Calculated properties

NbWMoMn [F-43m]
functional: r2SCAN meta-GGA
states at Fermi level with spin-orbit coupling: 0.27 per eV per atom

Ta5Mn4Co [P4/mmm]
functional: r2SCAN meta-GGA
states at Fermi level with spin-orbit coupling: 0.25 per eV per atom
cohesive energy with spin-orbit coupling: 5.66 eV/atom

K3CrNp3S8 [R-3m, No. 166]
functional: r2SCAN+rVV10
states at Fermi level with spin-orbit coupling: 0.17 per eV per atom

ScPt2Zn [I4/mmm, No. 139]
functional: r2SCAN meta-GGA
states at Fermi level with spin-orbit coupling: 0.29 per eV per atom
cohesive energy with spin-orbit coupling: 4.96 eV/atom

Y12Co6Sb [Im-3, No. 204]
functional: r2SCAN meta-GGA
states at Fermi level with spin-orbit coupling: 0.53 per eV per atom

Ba2Sr6Au [Fm-3m, No. 225]
functional: r2SCAN meta-GGA
states at Fermi level with spin-orbit coupling: 1.03 per eV per atom

Ni2PtCu2Ga2 [C2/m]
functional: r2SCAN meta-GGA
states at Fermi level with spin-orbit coupling: 0.47 per eV per atom

Sr2Pt4Zn5 [Fmmm, No. 69]
functional: r2SCAN meta-GGA
states at Fermi level with spin-orbit coupling: 0.22 per eV per atom

YPd4CuSn2 [R-3m, No. 166]
functional: r2SCAN meta-GGA
states at Fermi level with spin-orbit coupling: 0.43 per eV per atom

MgPtSn [Pnma]
functional: r2SCAN meta-GGA
states at Fermi level with spin-orbit coupling: 0.25 per eV per atom

SrPtAuGa2 [P4/nmm, No. 129]
functional: r2SCAN meta-GGA
states at Fermi level with spin-orbit coupling: 0.48 per eV per atom

YbPt [Pnma, No. 62]
functional: r2SCAN meta-GGA
states at Fermi level with spin-orbit coupling: 2.62 per eV per atom